Within r²SCAN, an In atom (bonded to 5 O at 1.99 to 2.41 Å) in amorphous InGaZnO4 of low density (4.75 g/cm³) (defect-free, quenched sample 2) (remark: such values missed their lab check, which had only other elements; a learned potential made the glass) is found to have a ¹¹⁵In quadrupolar coupling constant C_Q of -324 MHz and an asymmetry ηQ of the quadrupole coupling tensor of 0.39.
An In atom (bonded to 5 O; to 6 O without the defect; 2.59 Å from the defect) at an O vacancy (charge +2; the missing O was bonded to 4 In and 1 Zn; nearest metals Zn at 2.2 Å, In at 2.5 Å, In at 2.6 Å, In at 2.7 Å and In at 2.8 Å) in amorphous oxide of In and Zn in the atomic ratio 5:1 was studied in HSE06 on r2SCAN geometries (remark: such values missed their lab check, which had only other elements; a learned potential made the glass), where its ¹¹⁵In quadrupolar coupling constant C_Q equals -187 MHz.
An In atom (bonded to 6 O at 2.11 to 2.36 Å) in In-Ga-Zn oxide (amorphous, 1:1:2 metal atomic ratio) (defect-free, quenched sample 1) was studied in HSE06 on r2SCAN geometries (remark: such values missed their lab check, which had only other elements; a learned potential made the glass), where its ¹¹⁵In quadrupolar coupling constant C_Q equals -193 MHz.
An In atom (bonded to 5 O; to 6 O without the defect; 3.63 Å from the defect) at interstitial H (charge -1; as a hydroxyl; nearest metals Zn at 2.2 Å, In at 2.4 Å, In at 2.6 Å, In at 2.7 Å and Ga at 3.0 Å) in In-Ga-Zn oxide (amorphous, 3:1:2 metal atomic ratio) was studied in HSE06 on r2SCAN geometries (remark: such values missed their lab check, which had only other elements; a learned potential made the glass; metals trap two of the electrons, and in HSE06 such forms are almost never as stable as charge +1), where its ¹¹⁵In quadrupolar coupling constant C_Q equals -202 MHz.
Within HSE06 on r2SCAN geometries, an In atom (bonded to 6 O; 2.77 Å from the defect) at interstitial H (charge -1; as H on metal; nearest metals Ga at 1.8 Å, In at 1.8 Å, Zn at 2.5 Å, In at 2.8 Å and Ga at 2.8 Å) in amorphous In-Ga-Zn oxide (In:Ga:Zn = 4:2:3) (remark: such values missed their lab check, which had only other elements; a learned potential made the glass; usually not the lowest form at this charge; the sign means little, as η is near 1) is found to have a ¹¹⁵In quadrupolar coupling constant C_Q of 134 MHz.
An In atom (bonded to 4 O at 2.01 to 2.08 Å) in In-Ga-Zn oxide (amorphous, 1:3:2 metal atomic ratio) (defect-free, quenched sample 7) was studied in r2SCAN with semicore states (remark: such values missed their lab check, which had only other elements; a learned potential made the glass), where its ¹¹⁵In quadrupolar coupling constant C_Q equals -229 MHz.
Within HSE06 on r2SCAN geometries, an In atom (bonded to 6 O at 2.05 to 2.34 Å) in amorphous oxide of In and Ga in the atomic ratio 3:1 (defect-free, quenched sample 2) (remark: such values missed their lab check, which had only other elements; a learned potential made the glass) is found to have a ¹¹⁵In quadrupolar coupling constant C_Q of 148 MHz.
Within HSE06 on r2SCAN geometries, an In atom (bonded to 6 O; 2.55 Å from the defect) at interstitial H (charge +1; as a hydroxyl; nearest metals Ga at 2.3 Å, In at 2.5 Å, Ga at 2.7 Å, Ga at 2.8 Å and In at 3.1 Å) in amorphous oxide of In and Ga in the atomic ratio 1:2 (remark: such values missed their lab check, which had only other elements; a learned potential made the glass) is found to have a ¹¹⁵In quadrupolar coupling constant C_Q of 170 MHz.
Within LAK on r2SCAN geometries, an In atom (bonded to 6 O; 3.58 Å from the defect) at an O vacancy (charge +2; the missing O was bonded to 4 In; nearest metals In at 2.3 Å, In at 2.4 Å, In at 2.5 Å, In at 2.6 Å and In at 3.6 Å) in In-Ga-Zn oxide (amorphous, 3:1:1 metal atomic ratio) (remark: such values missed their lab check, which had only other elements; a learned potential made the glass; the sign means little, as η is near 1) is found to have a ¹¹⁵In quadrupolar coupling constant C_Q of -123 MHz.
An In atom (bonded to 5 O; 2.57 Å from the defect) at interstitial H (charge +1; as a hydroxyl; nearest metals In at 2.5 Å, In at 2.6 Å, Zn at 2.8 Å, In at 3.1 Å and Ga at 3.3 Å) in In-Ga-Zn oxide (amorphous, 10:1:1 metal atomic ratio) was studied in HSE06 on r2SCAN geometries (remark: such values missed their lab check, which had only other elements; a learned potential made the glass), where its ¹¹⁵In quadrupolar coupling constant C_Q equals -128 MHz.
Within HSE06 on r2SCAN geometries, an In atom (bonded to 6 O; 3.15 Å from the defect) at interstitial H (charge +1; as a hydroxyl; nearest metals Zn at 2.3 Å, In at 2.4 Å, In at 2.5 Å, Zn at 2.6 Å and In at 3.0 Å) in In-Ga-Zn oxide (amorphous, 5:1:6 metal atomic ratio) (remark: such values missed their lab check, which had only other elements; a learned potential made the glass) is found to have a ¹¹⁵In quadrupolar coupling constant C_Q of -158 MHz.
An In atom (bonded to 5 O at 2.05 to 2.20 Å) in In-Ga-Zn oxide (amorphous, 2:1:1 metal atomic ratio) (defect-free, quenched sample 1) was studied in LAK on r2SCAN geometries (remark: such values missed their lab check, which had only other elements; a learned potential made the glass), where its ¹¹⁵In quadrupolar coupling constant C_Q equals 226 MHz.
Within r²SCAN, an In atom (bonded to 5 O; 3.68 Å from the defect) at an O vacancy (charge 0; the missing O was bonded to 3 In and 1 Zn; nearest metals In at 1.7 Å, In at 1.9 Å, Zn at 2.2 Å, In at 2.7 Å and In at 3.5 Å) in In-Ga-Zn oxide (amorphous, 5:1:3 metal atomic ratio) (remark: such values missed their lab check, which had only other elements; a learned potential made the glass) is found to have a ¹¹⁵In quadrupolar coupling constant C_Q of -169 MHz and an asymmetry ηQ of the quadrupole coupling tensor of 0.50.